Simulation summary

When Li5CuO4 (space group P-1) (no spin) is calculated with r2SCAN meta-GGA, the volume is 8.7 Å³ per atom.

We ran r2SCAN meta-GGA on C2Ca3Cu2K2O10 (space group Cmce) and found that its volume is 12.2 Å³ per atom.

When CuNdO4Pd (space group C2/c) is calculated with GGA-PBE (remark: 4f moments left out), the net magnetic moment is 0.00 μB per atom.

When Ac2MnMoO6 (space group P21/c) is calculated with r2SCAN meta-GGA, the calculated band gap is 0.40 eV.